HSE06 hybrid DFT predicts that Rh on Ga's site in zinc-blende GaP (space group F-43m) has a zero-phonon energy for hole capture at a centre of charge -1 of 1.23 eV, a lattice reorganization energy λ (h⁺ capture, initial q = -1) of 0.23 eV, a mean phonon energy of the q → q + 1 hole-capture transition with q = -1 of 30 meV, a lower-bound estimate of the Huang–Rhys parameter S for hole trapping in charge state -1 of 7.6, a classical nonradiative hole-trapping barrier (defect charge -1 before capture) of 1.11 eV and a free-to-bound emission peak (radiative hole capture, initial q = -1) of 1.00 eV.
r2SCAN meta-GGA predicts that Sc at the Mo position (ScMo) in dimolybdenum nitride (space group I4_1/amd) (remark: not checked against measurements; the host's order may not be its lowest; the perfect host can distort, which makes this less sure; the ideal crystal is unstable in this method; may not be converged with the cell's size) has a Sc impurity formation energy, referenced to bulk Sc and bulk Mo of -2.56 eV.
DD-PBE0 + transition-state theory with r2SCAN prefactors predicts that H interstitial in amorphous In-Ga-Zn-O (In:Ga:Zn = 1:4:1) (remark: a learned potential made the glass; the activation energy is too high, to judge by measurements) has a σ(Ea) of the defect diffusivity across samples, q = +1, T = 100–400 °C of 0.13 eV.
PBEsol ΔSCF on r2SCAN+rVV10 geometries gives a C atom (bonded to 3 H and N; one of 8 alike) of intact adsorbed Zr(NMe2)4 on pristine ruthenium (0001) substrate (coverage 0.99 per nm²) (remark: not checked against measurements) a core-level C 1s binding-energy shift (relative to C bonded to 3 H and N in gaseous Zr(NMe2)4, a mean over 8 such atoms, after adding the adsorbate-free surface's work function) of -0.35 eV.
rev-vdW-DF2 predicts that a bilayer of α-In2Se3-type In2S3 (fourfold side up) on α-In2Se3-type In2S3 (fourfold side down) in AbBcA AcBbA stacking (at -4% biaxial strain, sites lettered from the bottom, anions in capitals) (remark: not checked against measurements; a layer's own planes slip at some shifts, so it may keep its form only by symmetry) has an energy measured from that of the AbBcA BaCcB stacking sequence of 78.81 meV per unit cell and a vertical separation between the closest atomic planes of neighboring layers of 3.643 Å.
r2SCAN+rVV10//rev-vdW-DF2 gives the reaction Sc(Cp)* → Sc(cyclo[CCHCHCHCH])* + H* on Al/Sc-terminated Al3Sc(111) precovered with 6.9 Sc per nm² (1.16 nm² cell) (remark: the same calculation in rev-vdW-DF2 missed its lab check on clean surfaces' barriers; may include the slab's own magnetism; the program warned about an electronic state) a forward barrier Ea,fwd, referenced to the adsorbed reactant of 0.49 eV and a reverse barrier height, Eb,rev, from products at infinite separation on the surface of 1.41 eV.
LAK on r2SCAN geometries predicts that Br-doped ZnTe (F-43m, 2.8×10²⁰ cm⁻³, 1.56% of Te sites substituted) (periodic array of neutral dopants, at the undoped r2SCAN+rVV10 lattice, no spin-orbit coupling) (remark: the same calculation in HSE06 missed its lab check) has a calculated band gap change of the undoped host at the same electron concentration in a jellium background of -0.003 eV.
RPBE predicts that off-center B on Ta's site in TaSi2 (space group P6222) (remark: not checked against measurements; only metastable, as the same atoms are lower as a pair) has a formation energy relative to the most stable B site in the extreme Si-rich limit, where a native defect has zero formation energy of 0.75 eV.
r2SCAN ΔSCF predicts that an In atom (neighbours O at 2.09, 2.12, 2.18 and 2.21 Å; H at 1.81 Å; nearest metal Ga at 3.20 Å; 1.81 Å from the defect) at an O vacancy holding two H (charge 0; as two H on metals; the missing O was bonded to 2 In and 2 Ga; nearest metals In at 1.9 Å, Ga at 2.1 Å, In at 2.1 Å, Ga at 2.9 Å and Ga at 3.4 Å) in non-crystalline In-Ga oxide of metal composition In:Ga = 2:1 (remark: not checked against measurements; a learned potential made the glass; includes a lasting rearrangement of the glass) has an In 3d core-level shift (CLS) from the mean In binding energy in the pristine film of 0.04 eV.
DD-PBE0 on HSE06 geometries gives the Ca-Hf pair (CaAl–HfAl) in alpha-aluminum(III) oxide (space group R-3c) (charge +1, spin 1/2, about C1 symmetry, nucleus: Al with 6 O at 1.84 to 1.97 Å, 1.87 Å from the atom with the most spin) a ²⁷Al nuclear quadrupole coupling constant (NQCC) of 1.26 MHz and a spin density integrated over the atom's Voronoi cell of -0.005 electrons.
ωB97M-V//ωB97X-D3(BJ) gives the gas-phase reaction WOF4 + PH3 → WO(PH2)F3 + HF (remark: this method missed its lab check on activation energies) an enthalpy of activation at 298 K (singlet pathway, from separated reactants) of 114.9 kJ mol⁻¹.
LAK ΔSCF on r2SCAN geometries gives an O atom (neighbours Ga at 1.88 Å (which has 4 O), In at 2.18 Å (5 O), In at 2.25 Å (4 O), In at 2.34 Å (5 O); 2.6 Å from the defect) at an O vacancy (charge 0; the missing O was bonded to 3 In; nearest metals In at 1.9 Å, In at 2.0 Å, In at 2.6 Å, Ga at 2.7 Å and Ga at 3.2 Å) in amorphous 2:1:3 indium-gallium-zinc oxide (remark: not checked against measurements; a learned potential made the glass) an O 1s core-level shift (CLS) from the mean O binding energy in the pristine film of -0.15 eV.
HSE06 ΔSCF on r2SCAN+rVV10 geometries predicts that an O atom (in HO2; bonded to O, and to Ti of the surface; accepting an H bond from O) of the adsorbed product of the step OH* + H2O2 → OOH* + H2O on hydroxylated anatase TiO2(001) at a terminal OH coverage of 4.7 nm⁻² (coverage 0.78 per nm²) (remark: the real surface's full reconstruction is left out; the product may have lower forms; less sure, as electrons probably drifted into a level that the hole pulls down) has an EB(O 1s) (adsorbate-free surface E_vac = 0, calibrated to one experimental line) of 538.08 eV and an O 1s binding energy shift relative to the substrate peak of 2.33 eV.
a mean-field microkinetic model on r2SCAN+rVV10//rev-vdW-DF2 (worse than guessing on published processes) predicts that thermal ALD of RhAl on Al/Rh-terminated RhAl(110) from [RhCl(CO)2]2, then Al(CH3CH(CH2)CH3)3 (doses: 10 Pa for 2 s then 100 Pa for 10 s, with 5 s purges) (remark: this model missed its lab check; growth from the precursor alone may be false; the model has no sink for the precursor's carbon, so any that stays limits growth; self-limited growth, with solid Al2O3 favoured) has a net Al GPC at 100 °C of 0.71 atoms/nm² and a net Rh GPC at 100 °C of 0.71 atoms/nm².
r2SCAN+rVV10 gives ZrCl4 adsorbed on bare tetragonal SrTiO3(001), TiO2-ended (coverage 0.83 per nm², intact) (remark: the real surface's reconstruction is left out) a sum of the net atomic Bader charges over the adsorbate of -0.06 e and a vacuum level shift upon adsorption of 1.24 eV.
HSE06 on r2SCAN geometries predicts that an In atom (bonded to 6 O; 3.78 Å from the defect) at an O vacancy holding one H (charge -1; as H on metal; the missing O was bonded to 2 In and 2 Zn; nearest metals Zn at 1.9 Å, In at 2.1 Å, Zn at 2.4 Å, In at 2.5 Å and Zn at 2.9 Å) in amorphous In-Zn oxide (In:Zn = 1:2) (remark: such values missed their lab check, which had only other elements; a learned potential made the glass; it may ionize in a larger cell; metals trap two of the electrons, and in HSE06 such forms are almost never as stable as charge +1; includes a lasting rearrangement of the glass; the sign means little, as η is near 1) has a C_Q(¹¹⁵In) of 106 MHz.